Calculated properties

Crystal & Symmetry & System & Method & Result & lab value \\
\hline
rhombohedral Al$_{4}$C$_{3}$ & - & P = 10 GPa & PET-OMAD-S (machine-learned potential) & arithmetic mean of the Voigt and Reuss shear moduli 111.8 GPa; Young's modulus (Voigt–Reuss–Hill average) 282.5 GPa; elastic modulus C$_{11}$ 358.1 GPa; elastic modulus C$_{12}$ 173.7 GPa; elastic modulus C$_{13}$ 77.66 GPa; elastic modulus C$_{33}$ 418.3 GPa & - \\
L12 ScAl$_{3}$ & - & (111) biaxial strain, ε$_{∥}$ = +2.4%, ε$_{⊥}$ = 0 & WC & average DOS within approximately ±0.2 eV of the Fermi level 0.354 states/eV per atom; Fermi-surface average of v$_{F}$ 6.662 10⁵ m/s & - \\
YPO$_{4}$ & I4$_{1}$/amd, No. 141 & at the lattice parameters of YVO$_{4}$ & DFT-PBE & lowest ω$_{opt}$(Γ) (< 0 if imaginary) 134.1 cm^-1 & - \\
PbF$_{2}$ & Fm-3m, No. 225 & P = 15 GPa & DFT-PBEsol & cell length a 5.623 Å; volumetric mass density 9.161 g/cm³; mean nearest-neighbour (NN) spacing 2.435 Å; minimum distance from F to its nearest neighbors 2.435 Å; longest F bond length in the first coordination shell 2.435 Å; dilatation ΔV/V -13.07 % & PbF2 (fluorite, Fm-3m) at ambient pressure: density 7.79 g/cm³ (300 K, X-ray density); PbF2 (β, fluorite, Fm-3m) at ambient pressure: a = 5.946 Å (298 K) \\